Computed values

Crystal; Space group; Case; Functional; Remark; Result
rhombohedral Ag3NO3Se; R3c, no. 161; Pt_Ag defect, 1 in every 12 substituted; MS-PBEl; doubtful: it includes the strain energy of another functional's geometry; substitution energy E_sub 1.53 eV
rhombohedral IrRh4(10-11) surface; R-3m, no. 166; 6.9-Å-thick slab; r²SCAN; -; surface energy per unit area 2.69 J m⁻²
hexagonal Hf5In; P-62m, no. 189; Ti_Hf defect (next to 10 Hf and 2 In), 1 in every 30 substituted; GGA-PBEsol; -; DOS within ~0.4 eV of E_F 0.849 states/eV per atom
triclinic Ta8Nb5(1 0 0) surface; P-1, no. 2; 10.5-Å-thick slab; HSE; doubtful: it includes the strain energy of another functional's geometry; surface energy per unit area 2.62 J m⁻²